Simulation summary

| formula | symmetry | functional | result |
|---|---|---|---|
| ZrSnO4 | P2/c | HSE06 hybrid DFT | calculated least direct gap 5.40 eV; calculated band gap with spin-orbit coupling 5.24 eV |
| Mn2AlCr3S8 | R-3m | HSE06 hybrid DFT | calculated least direct gap 2.49 eV |
| Ag2InAlSe4 | I-4 | HSE06+D3 | calculated least direct gap 1.70 eV; calculated band gap with spin-orbit coupling 1.64 eV; density 5.53 g/cm³; energy above competing phases 0 meV/atom |
| CsHS2O7 | P-1 | HSE06 hybrid DFT | calculated least direct gap 7.61 eV |
| CaTi2SnO6 | Amm2 | HSE06 hybrid DFT | calculated least direct gap 2.99 eV; density 4.51 g/cm³; energy above competing phases 44 meV/atom |
| Ba3As14 | P21/c | HSE06 hybrid DFT | calculated least direct gap 1.90 eV |
| Ag2CdSiSe4 | I-42m | HSE06 hybrid DFT | calculated least direct gap 1.46 eV; calculated band gap with spin-orbit coupling 1.38 eV |
| Ca6NbO8 | Fm-3m | HSE06 hybrid DFT | calculated least direct gap 1.70 eV |
| La4MgMo2O12 | P-1 | HSE06 hybrid DFT | calculated least direct gap 1.94 eV; density 6.72 g/cm³; energy above competing phases 54 meV/atom |
| Rb3YF6 | I4/mmm | HSE06 hybrid DFT | calculated least direct gap 7.00 eV |
| Cs2B6H6 | Fm-3m | HSE06 hybrid DFT | calculated least direct gap 5.34 eV |
| spinel MnRh2O4 | - | HSE06 hybrid DFT | calculated least direct gap 2.72 eV; calculated band gap with spin-orbit coupling 2.70 eV |